Computed values

| compound | symmetry | system | lab value | functional | remark | result |
|---|---|---|---|---|---|---|
| Sn2Cd4Se3Te3 | P3m1 | - | - | PBEsol | - | calculated direct band gap 0.332 eV |
| orthorhombic ordered Sn₀.₅Ge₀.₅O₂ | #65 | +2.4% uniaxial strain parallel to [010] | - | r²SCAN | - | frequency of the lowest Γ-point optical mode (negative values denote imaginary frequencies) 137.4 cm^-1 |
| tetragonal LaAgSn₂O₆ | #123 | 8 GPa | - | PBE | doubtful | cell parameter a 3.988 angstrom; length of lattice vector c 8.179 angstrom; mean nearest-neighbor separation 2.165 angstrom; Sn-site bond length averaged over the 6 nearest neighbours 2.028 angstrom |
| orthorhombic Fe₃Co₂Ni₇ | #47 | biaxially strained by -3% in the (001) plane | - | MACE-MPA-0 (machine-learned potential) | - | average volume per atom 10.9 Å³ per atom |
| monoclinic MoSn₂S₆ | #12 | -3.6% biaxial strain parallel to (001), zero out-of-plane strain | - | rev-vdW-DF2 | - | density of states N(E) averaged over approximately EF ± 0.2 eV 0.415 states/eV per atom; spin polarization P close to the Fermi level 29.03 %; maximum spin magnetic moment on a single atom 0.460 Bohr magnetons; E(ε) − E(0) 21.98 meV/atom; direction-averaged in-plane stress σip (positive for tension) -4.933 GPa |
| rhombohedral Sn₂PbSi | #160 | - | - | r²SCAN | - | heat of formation 0.20 eV/atom |
| cubic BaB₆ (barium boride) | #221 | +3% biaxial strain parallel to (111), zero out-of-plane strain | - | revPBE+D3(BJ) | - | E(ε) − E(0) 21.51 meV/atom; direction-averaged in-plane stress σip (positive for tension) 9.917 GPa |
| rhombohedral ordered Ge₀.₅Sn₀.₅S₀.₅Se₀.₅ | #160 | - | - | PBEsol | - | frequency of the lowest Γ-point optical mode (negative values denote imaginary frequencies) 63.63 cm^-1 |
| orthorhombic Hf₃NbSi₈ | #21 | - | - | PET-OMat-S (machine-learned potential) | - | average volume per atom 15.8 Å³ per atom |
| hexagonal Tl₃Cl₂Br | #187 | - | - | PBE | - | bulk modulus B 17 GPa |
| tetragonal Re₂AgGa | #123 | - | - | PBEsol | - | heat of formation 0.63 eV/atom |
| In2Sb2SeSTe4 | Imm2 | - | - | PBEsol | - | calculated band gap 0.00 eV |
| TaW2MoSe8 | Pmm2 | - | - | r2SCAN+rVV10 | - | heat of formation -0.71 eV/atom |
| tetragonal RhTaO₄ | #109 | - | - | PBEsol | - | average volume per atom 11.1 Å³ per atom |
| shcherbinaite (vanadia) | - | +3% biaxial strain parallel to (100), zero out-of-plane strain | unstrained V2O5 (Pmmn): band gap = 2.3 eV | LDA | doubtful: it relaxed to a cell whose proportions differ from the given one's by over 8% | calculated band gap 1.48 eV |
| monoclinic RbLiMn₃O₆ | #5 | - | - | PBEsol | - | maximum spin magnetic moment on a single atom 3.549 Bohr magnetons |